MACE-MPA-0 (machine-learned potential) run on AgCuGa2O4 [P-6m2] finished: lowest optical phonon at the zone centre (negative if imaginary) = 47.19 cm⁻¹
r²SCAN run on Cr-Pt compound CrPt5 [P-62m, hexagonal] (remark: not the ground state) finished: lowest optical phonon at the zone centre (negative if imaginary) = 49.62 cm⁻¹